DFT results

* orthorhombic SrSbO₂Cl [Cmcm, #63]: DFT-PBEsol (remark: without LO-TO splitting) highest optical phonon frequency at Γ 594 cm^-1
* orthorhombic beryllium zinc telluride BeZnTe₂ [Pmc2₁, #26]: PET-MAD-S 1.6 (machine-learned potential) (remark: without LO-TO splitting) highest optical phonon frequency at Γ 453 cm^-1
* monoclinic Zr-Zn-In compound Zr₃Zn₄In₂ [C2/m, #12]: DFT-PBEsol (remark: without LO-TO splitting) highest optical phonon frequency at Γ 236 cm^-1
* BaV2CoO8 [P-3]: SevenNet-0 (machine-learned potential) (remark: doubtful: it relaxed to a cell whose proportions differ from the given one's by over 8%; without LO-TO splitting) highest optical phonon frequency at Γ 839 cm^-1
* trigonal Fe-Co-Ni compound Fe₃Co₂Ni [P3m1, #156]: PET-OMat-S (machine-learned potential) (remark: not the ground state; without LO-TO splitting) highest optical phonon frequency at Γ 278 cm^-1
* Ta2NbSiC4 [P3m1]: DFT-PBEsol (remark: without LO-TO splitting) highest optical phonon frequency at Γ 717 cm^-1
* tetragonal Al₂GeTe [I4̄2d, #122]: PET-OMat-S (machine-learned potential) (remark: without LO-TO splitting) highest optical phonon frequency at Γ 372 cm^-1
* MgCu2In2S5 [Cm]: PET-MAD-S 1.6 (machine-learned potential) (remark: without LO-TO splitting) highest optical phonon frequency at Γ 377 cm^-1
* tetragonal Ba-Mg-Au-Ga compound BaMgAu₂Ga [I4̄m2, #119]: DFT-PBEsol (remark: without LO-TO splitting) highest optical phonon frequency at Γ 236 cm^-1
* hexagonal Sc-Ag-Ga compound ScAgGa [P6̄2m, #189]: DFT-PBEsol (remark: without LO-TO splitting) highest optical phonon frequency at Γ 227 cm^-1
* tetragonal In₂PSb [I4̄2d, #122]: DFT-PBEsol (remark: without LO-TO splitting) highest optical phonon frequency at Γ 307 cm^-1
* tetragonal Mo-Co-Ni compound Mo₂CoNi [I4/mmm, #139]: DFT-PBEsol (remark: without LO-TO splitting) highest optical phonon frequency at Γ 243 cm^-1
* rhombohedral indium bismuth telluride InBi₂Te₄ [R3̄m, #166]: rVV10 (remark: without LO-TO splitting) highest optical phonon frequency at Γ 127 cm^-1
* rhombohedral La-Au-Ag-Ga compound La₄AuAg₂Ga [R3̄m, #166]: PET-OMAD-S (machine-learned potential) (remark: without LO-TO splitting) highest optical phonon frequency at Γ 115 cm^-1
* hexagonal Ca-Cu-In compound CaCuIn [P6̄2m, #189]: DFT-PBEsol (remark: without LO-TO splitting) highest optical phonon frequency at Γ 188 cm^-1
* trigonal chromium vanadium molybdenum nitride CrV₂MoN₄ [P3m1, #156]: PET-OMat-S (machine-learned potential) (remark: without LO-TO splitting) highest optical phonon frequency at Γ 670 cm^-1
* Hf2VCN2 [P3m1]: MACE-MPA-0 (machine-learned potential) (remark: without LO-TO splitting) highest optical phonon frequency at Γ 505 cm^-1
* tetragonal Mo-Pt compound MoPt₄ [I4/m, #87]: DFT-PBEsol (remark: without LO-TO splitting) highest optical phonon frequency at Γ 177 cm^-1
* Y3PdAg2 [P-3m1]: MACE-MPA-0 (machine-learned potential) (remark: without LO-TO splitting) highest optical phonon frequency at Γ 126 cm^-1
* tetragonal niobium aluminum carbide NbAlC [P4/nmm, #129]: PET-OMAD-S (machine-learned potential) (remark: without LO-TO splitting) highest optical phonon frequency at Γ 690 cm^-1
* RbLiZnO2 [C2/m]: DFT-PBEsol (remark: without LO-TO splitting) highest optical phonon frequency at Γ 590 cm^-1
* tetragonal Ta-Rh-In compound Ta₂Rh₂In [I4/mmm, #139]: PET-OMat-S (machine-learned potential) (remark: without LO-TO splitting) highest optical phonon frequency at Γ 178 cm^-1
* tetragonal hafnium chromium silicide Hf₂CrSi₂ [P4/mbm, #127]: DFT-PBEsol (remark: without LO-TO splitting) highest optical phonon frequency at Γ 470 cm^-1
* ZrTa5Nb4 [P4/mmm]: DFT-PBEsol (remark: without LO-TO splitting) highest optical phonon frequency at Γ 199 cm^-1
* hexagonal V₄N₂PAs [P6̄m2, #187]: PET-OMat-S (machine-learned potential) (remark: without LO-TO splitting) highest optical phonon frequency at Γ 559 cm^-1
* rhombohedral CdPb₄STe₄ [R3̄m, #166]: PET-OMAD-S (machine-learned potential) (remark: without LO-TO splitting) highest optical phonon frequency at Γ 177 cm^-1
* YAuAgAl [F-43m]: PET-OMAD-S (machine-learned potential) (remark: without LO-TO splitting) highest optical phonon frequency at Γ 199 cm^-1
* tetragonal Co-Cu compound Co₂Cu₅ [I4/mmm, #139]: MEAM (force field) (remark: without LO-TO splitting) highest optical phonon frequency at Γ 231 cm^-1
* VW2Si6 [I4/mmm]: PET-MAD-S 1.6 (machine-learned potential) (remark: without LO-TO splitting) highest optical phonon frequency at Γ 453 cm^-1
* Ti6Pb2O [P-3m1]: MACE-MPA-0 (machine-learned potential) (remark: without LO-TO splitting) highest optical phonon frequency at Γ 448 cm^-1
* tetragonal Ti-Cu compound TiCu₈ [I4/mmm, #139]: DFT-PBEsol (remark: without LO-TO splitting) highest optical phonon frequency at Γ 270 cm^-1
* CsCo3O6 [C2/m]: SevenNet-l3i5 (machine-learned potential) (remark: without LO-TO splitting) highest optical phonon frequency at Γ 594 cm^-1